Task: estimate the r2SCAN+rVV10 result for Ta substituting for Ti in TiSiO4 [Cmmm] (1 in 4) (remark: doubtful: it includes the strain energy of another functional's geometry).
Answer: substitutional energy 1.1 eV

Task: estimate the TPSS result for the Zr_Hf defect in Ti2HfC3 [P-3m1, #164] (on 1 of 4 sublattice sites) (remark: doubtful: it includes the strain energy of another functional's geometry).
Answer: substitutional energy 0.3 eV

Task: estimate the LDA result for Bi substituting for Se (next to 1 Pt and 2 Sn) in SnPtSe4 [P2/m] (1 in 16) (remark: doubtful: it includes the strain energy of another functional's geometry).
Answer: substitutional energy 1.0 eV

Task: estimate the MACE-MPA-0 (machine-learned potential) result for the Sb_Ge defect (site 1 of 2) in Ge3Si3N8 [C2, #5] (on 1 of 6 sublattice sites).
Answer: substitutional energy 2.4 eV

Task: estimate the r2SCAN result for the Pt_Li defect in B1 LiCl (on 1 of 16 sublattice sites) (remark: doubtful: it includes the strain energy of another functional's geometry).
Answer: substitutional energy 5.7 eV

Q: What does PBEsol+D3 give for the S_P defect in AlP [Imm2, #44] (doped at 1 in 16, biaxially strained by -1% in the (110) plane) (remark: doubtful: it includes the strain energy of another functional's geometry)?
A: The substitutional energy is -0.1 eV.

Task: estimate the PET-OMat-S (machine-learned potential) result for the C_B defect (site 1 of 3) in hP12-WB2 (on 1 of 32 sublattice sites).
Answer: substitutional energy 1.8 eV

Q: What does PBEsol+D3 give for the Al_Ga defect in GaP [I-4m2, #119] (doped at 1 in 16, biaxially strained by +2.4% in the (001) plane) (remark: doubtful: it includes the strain energy of another functional's geometry)?
A: The substitutional energy is -0.4 eV.

Task: estimate the RPBE result for Sn substituting for P (next to 1 Ga and 3 In) in InGaPAs [R3m] (1 in 8) (remark: doubtful: it includes the strain energy of another functional's geometry).
Answer: substitutional energy 1.8 eV

Task: estimate the PET-OMAD-S (machine-learned potential) result for the Mg_Zn defect in B1 ZnO (on 1 of 16 sublattice sites).
Answer: substitutional energy -2.9 eV

Q: What does r2SCAN+rVV10 give for the P_S defect (site 1 of 6) in ZnHgS2 [P3m1, #156] (on 1 of 18 sublattice sites)?
A: The substitutional energy is 1.7 eV.

Task: estimate the PBE result for the F_C defect in ZrHfC2 [R-3m, #166] (on 1 of 14 sublattice sites) (remark: doubtful: it includes the strain energy of another functional's geometry).
Answer: substitutional energy -3.0 eV